Computed values

orthorhombic sodium gadolinium telluride (NaGd2Te3) [Immm], temperature: 300
functional: Boltzmann equation in PET-OMat, on a structure that the potential relaxed and DFT didn't
remark: without scattering by electrons or spins; metallic, and in good metals electrons carry most of the heat; the lattice part leaves out scattering by electrons, so may be too high
lattice thermal conductivity along b at 300 K by the Boltzmann equation in a learned potential: 7.22 W/(m K)
lattice thermal conductivity along c at 300 K by the Boltzmann equation in a learned potential: 3.51 W/(m K)

rhombohedral calcium vanadium oxide (CaVO2) [R-3m], temperature: 300
functional: Boltzmann equation in PET-OMat, on a structure that the potential relaxed and DFT didn't
remark: without scattering by spins
lattice thermal conductivity along b at 300 K by the Boltzmann equation in a learned potential: 23.18 W/(m K)
lattice thermal conductivity along c at 300 K by the Boltzmann equation in a learned potential: 17.86 W/(m K)